Computed values

| formula | symmetry | functional | magnetic moment per atom [μ_B/atom] |
|---|---|---|---|
| AgZnPS4 | Pna21 | HSE06 | 0.00 |
| cotunnite-type calcium hydride | Pnma | r2SCAN+rVV10 | 0.00 |